Simulation summary

crystal	symmetry	method	remark	enthalpy of formation [eV per atom]
NaFeSb2O6	R3	hybrid DFT (HSE06)	not the ground state	-1.51
C3H3BrN2O3	P2_1/m	DFT-LDA	doubtful: it includes the strain energy of another functional's geometry	-0.28
CsKMgPb	Ama2	PBEsol+D3	doubtful: it includes the strain energy of another functional's geometry	-0.14
LaIrSbO6	P312	DFT (r2SCAN)	-	-2.02
Hg2Zn2S3Te	R3m	DFT (r2SCAN)	-	-0.47
PdCu2Ag	P4/mmm	PET-OMat-S (machine-learned potential)	-	-0.05
C6H6Br2As2O	P-1	rVV10	-	-0.06
BaYNaTe3	Cmcm	AM05	doubtful: it includes the strain energy of another functional's geometry	-1.34
MnTa2Se4	C2/m	DFT (r2SCAN)	doubtful: it includes the strain energy of another functional's geometry	-0.88
PtPd2Te3Se3	P3m1	DFT (r2SCAN)	-	-0.36
Cd2GeSe4	I-42m	rev-vdW-DF2	doubtful: it includes the strain energy of another functional's geometry	-0.41
TiPbC2	P3m1	r2SCAN+rVV10	-	0.56